Calculated properties

compound	symmetry	case	method	remark	result
alpha-Al2O3	R-3c	Hf on Al's site	HSE06	-	nearest-neighbour distance dNN of Hf (neighbour: O), charge -3 1.99 Å; Hf dopant offset from the lattice site at q = -3 0.30 Å
rutile TiO2	P4_2/mnm	vacancy-H pair (V_O–H_i), charge state +1, C_2v symmetry	PBEsol at r2SCAN's lattice	the perfect host has unstable modes in r2SCAN; the H fills the vacancy	average distance between the defect H and its 3 neighbouring Ti atoms in a supercell of 78 lattice sites sampled at a single k-point 2.107 Å
Si2Cl6(a) → SiCl2SiCl3(a) + Cl(a) on Si-terminated CoSi2(111) predosed to a coverage of 2.7 Co atoms/nm²	-	1.12 nm² of surface per periodic cell	harmonic transition-state theory on optB88-vdW//rev-vdW-DF2	the same calculation in rev-vdW-DF2 missed its lab check on clean surfaces' barriers; an adsorbate has partly split; DFT didn't follow the whole path; the saddle is mainly another motion than the bond's breaking	log₁₀(k_−1/s⁻¹), reverse step, per site with θ = 1 for each reacting adsorbate, T = 300 °C -2.1
Al-terminated L12 Al3Sc(100) with one adsorbed H atom per cell	-	134 Å² surface cell	LAK + Boltzmann transport	the same calculation in r2SCAN missed its lab check on pure metals	degree of diffuse electron scattering, 1 - p (0 when purely specular) 0.113; resistivity increase due to surface scattering times film thickness, per surface, for thick films 3.04 μΩ cm nm; σ_diff per defect 12.7 Å²; Δ(ρt)/nd with nd in nm⁻² (clean surface as reference) 3.41 μΩ cm nm
alpha-GaN	-	Ga-site Sr (Sr_Ga), lowest-energy structure taken separately for each charge	HSE06	not checked against measurements	relaxation volume in charge state +1 with the Fermi level at the valence band maximum 16.3 Å^3; trace of the relaxation volume tensor for q = +1, EF at the CBM 22.4 Å^3; linear strain dependence of the formation energy under in-plane biaxial tension on (001), defect charge +1, Fermi level pinned at the valence band edge -352 meV/%; rate of change of the formation energy with uniaxial-stress tensile strain along [100], q = +1, Fermi energy at the valence band edge, lowest value over orientations -120 meV/%; max. dE_f/dε over orientations (uniaxial stress ∥ [100], tensile ε > 0, q = +1, EF = E_VBM) -119 meV/%
gaseous Sn(NMe2)2	-	name: bis(dimethylamido)tin	binary-encounter-Bethe (BEB) theory on Hartree-Fock orbitals with an ωB97M-V threshold	not checked against measurements	maximum total electron-impact ionization cross section 20.0 Å²; position of the maximum in the electron ionisation cross-section 70 eV
Cl⁻ + SiCl(NCO) dissociation channel of isolated SiCl2(NCO)⁻	-	-	ωB97M-V//ωB97X-D3(BJ)	not checked against measurements	ΔE_diss(0 K) 2.17 eV
Cu2O	Pn-3m	B on Cu's site	r2SCAN	-	number of unpaired electrons per defect of charge +2 0.0; number of unpaired electrons per defect of charge +1 1; number of unpaired electrons per defect of charge 0 0.0; on-site magnetic moment of B in the +1 charge state, integrated over the PAW sphere 0.10 μ_B
α-cristobalite SiO2(101) with 4.9 Q³ silanols/nm²	-	surface O atom (bonded to H and Si, and to Al of the adsorbate; donating an H bond to O; 0.1 Å below the adsorbate-free surface's top heavy atom) beside intact adsorbed Al(iBu)3, adsorbed at a surface density of 0.61 × 10¹⁴ per cm²	PBEsol ΔSCF on r2SCAN+rVV10 geometries	its lab check passed, but had no case like this	O 1s core-electron binding energy (CEBE) from the adsorbate-free substrate's vacuum level on a scale anchored to one measured line 539.04 eV; O 1s binding energy shift relative to the substrate peak 1.10 eV
SiFI2* ⟶ SiFI* + I* dissociation on the mixed Ru/Si-terminated (110) facet of RuSi (CsCl type)	-	-	rev-vdW-DF2	not checked against measurements	ΔE_rxn (species adsorbed separately) 0.08 eV
pristine AlN (10-10) facet	-	surface N atom (bonded to 3 Al, and to Al of the adsorbate; 0.2 Å above the adsorbate-free surface's top heavy atom; one of 2 alike) beside reacted AlMe2Cl (split into CH3AlCl (on Al and N) and CH3 (on Al)), adsorbed at a surface density of 1.08 × 10¹⁴ per cm²	HSE06 ΔSCF on r2SCAN+rVV10 geometries	its lab check passed, but had no case like this; other products may be lower	N 1s core-electron binding energy (CEBE) from the adsorbate-free substrate's vacuum level on a scale anchored to one measured line 401.32 eV; N 1s binding energy shift relative to the substrate peak 0.20 eV
gas-phase EI fragmentation pathway WO2(NH2) + e⁻ → WO(NH2) + O⁺ + 2e⁻	-	-	PBE0-D3(BJ)//ωB97X-D3(BJ)	not checked against measurements	thermochemical reaction threshold ΔE(0 K) 21.14 eV
antipolar orthorhombic (Pbca) ZrO2 with La on 12.5% of the cation sites and compensating vacancies on 3.12% of the O sites, with the dopants filling adjacent cation planes in turn, normal to the polar phase's b axis	-	no external stress, supercell composition Zr28La4O62	HSE06 on r2SCAN+rVV10 geometries	not checked against measurements	top of the occupied states relative to that of the polar Pca2_1 phase, anion-aligned 0.02 eV; CBO with respect to the polar Pca21 phase, aligned at the anions -0.12 eV
a free-standing (-111) film of 5 cation layers cut from monoclinic (P21/c) HfO2	-	at +3% biaxial strain, bare	r2SCAN+rVV10	not checked against measurements	cation-plane spacing d(1–2), numbered from the outermost plane, mean of top and bottom 3.083 Å; cation-plane spacing d(2–3), numbered from the outermost plane, mean of top and bottom 3.071 Å
Rh	Fm-3m	F diffusing interstitially, p(HF) = p(H2) = 1 bar, assuming a dilute solution and no compound formation	r2SCAN+rVV10 + harmonic transition-state theory on rescaled r2SCAN geometries and vibrations	not checked against measurements	base-10 logarithm of the permeability in atoms per meter per second at 100 °C -66.8; base-10 logarithm of the permeability in atoms per meter per second at 400 °C -29.3; base-10 logarithm of the permeability in atoms per meter per second at 800 °C -11.8
one Au atom on free-standing pristine monolayer 1T-PtS2	-	-	r2SCAN+rVV10	not checked against measurements	energy barrier for passing through the monolayer from the landing site 2.56 eV